DFT results

| Formula | Space group | System | Theory | Remark | Result | expt. |
|---|---|---|---|---|---|---|
| CuGa3Bi2Te2 | P-4m2, No. 115 | - | LDA | - | computed band gap 0.00 eV | - |
| MoRu4Co | R3, No. 146 | under biaxial strain of +0.8% in the (0001) plane | GGA-PBEsol | - | volume 13.3 Å³/atom | - |
| LaCu2AsP | I4mm | on the lattice of LaRu2AsP | SCAN | - | density of states within about 0.2 eV of the Fermi level 0.333 states/eV per atom | - |
| Hf2Nb4CN5 | P3m1 | - | r²SCAN | - | volume 11.2 Å³/atom | - |
| Ba2LaTaO6 | R-3, No. 148 | under biaxial strain of -1% in the (0001) plane | r²SCAN | - | static permittivity 49.5 | unstrained Ba2LaTaO6 (phase not stated): static permittivity 37.1 (ceramic, microwave frequency) |
| PN2F5 | P1, No. 1 | - | vdW-DF2 | - | energy of formation -1.85 eV/atom | - |
| Cu3AsO2Se2 | C2, No. 5 | - | LDA | - | density of states within about 0.2 eV of the Fermi level 0.611 states/eV per atom | - |
| In4GaP2Sb3 | R3m, No. 160 | - | GGA-PBEsol | without LO-TO splitting | top optical phonon 331 cm-1 | - |
| ZrAuAl | P63/mmc, No. 194 | - | PET-OMAD-S (machine-learned potential) | - | energy of formation -0.65 eV/atom | - |
| GaAl2N2P | P21, No. 4 | - | AM05 | doubtful: it includes the strain energy of another functional's geometry | energy of formation -0.82 eV/atom | - |
| Ag2ScBO4 | I-4, No. 82 | - | GGA-PBEsol | - | static permittivity 11.0 | - |
| LaLuFe2O6 | R32, No. 155 | - | HSE12s | doubtful: it includes the strain energy of another functional's geometry | energy of mixing from LaFeO3 and LuFeO3 in the R-3c structure 15.18 meV/atom | - |
| Fe2Ni2Al | R-3m, No. 166 | - | optB86b-vdW | - | volume 11.5 Å³/atom | - |
| K2IBr3 | C2/m | - | r²SCAN | - | computed band gap 2.23 eV | - |
| PtPdCo2 | Cmmm, No. 65 | - | GGA-PBEsol | - | net moment 1.10 μB/atom | - |
| AlTaSe4 | P2/c, No. 13 | - | r²SCAN | - | energy of formation -0.76 eV/atom | - |
| NaBO2 (sodium metaborate) | Cmc21, No. 36 | uniaxial [010] strain of -3% | r²SCAN | - | lowest optical phonon at the zone centre (negative if imaginary) 45.86 cm⁻¹ | - |
| La2NbAsO8 | I-4m2 | +2% biaxial strain in the (100) plane | r²SCAN | - | static permittivity 12.9 | - |
| PdNiAgIn2 | P3m1, No. 156 | - | GGA-PBEsol | - | phonon-limited resistivity at 300 K 10.4 μΩ cm | - |
| Na2La4Ta2S11O | P1, No. 1 | - | r²SCAN | - | lowest optical phonon at the zone centre (negative if imaginary) 42.13 cm⁻¹; mean electronic relative permittivity 6.881; long-wavelength refractive index (mean over directions) 2.623 | - |
| Pd8Au2AlIn | P-1, No. 2 | - | r²SCAN | - | volume 15.6 Å³/atom | - |
| ε-dititanium nitride | P42/mnm, No. 136 | under biaxial strain of -1% in the (110) plane | GGA-PBEsol | - | strain normal to the (110) plane 0.496 % | - |
| YZn2AlSi | Imm2, No. 44 | - | HSE | - | computed band gap 0.00 eV | - |
| LaHBr2 | P63/mmc, No. 194 | - | r2SCAN+D3(BJ) | - | energy of formation -1.99 eV/atom | - |
| GeAlSbSe | P3m1, No. 156 | - | rev-vdW-DF2 | without LO-TO splitting | top optical phonon 380 cm-1 | - |
| CaZnIn5 | P4/mmm, No. 123 | - | PET-MAD-S 1.6 (machine-learned potential) | - | shear modulus (Hill average) 5.83 GPa; Young's modulus (Hill average) 16.71 GPa; elastic constant C11 48.11 GPa; elastic constant C12 37.76 GPa; elastic constant C13 35.32 GPa; elastic constant C33 56.72 GPa | - |
| Zn2GaAl | C2/m, No. 12 | at p = 4 GPa | HISS | without LO-TO splitting | top optical phonon 282 cm-1 | - |
| PbWF6 | R-3, No. 148 | - | GGA-PBEsol | without LO-TO splitting | top optical phonon 554 cm-1 | - |
| GeSnO4 | P2/c, No. 13 | - | GGA-PBEsol | - | computed band gap 1.53 eV | - |
| Pd5Ge | C2/m, No. 12 | - | GGA-PBEsol | without LO-TO splitting | top optical phonon 245 cm-1 | - |
| Ba2Sr2Zn4Si3Ge | I4mm, No. 107 | - | r2SCAN+SOC | doubtful | density of states within about 0.4 eV of the Fermi level 0.171 states/eV per atom | - |
| Zn6TiO8 | Fm-3m | - | WC | - | computed smallest direct gap 1.607 eV | - |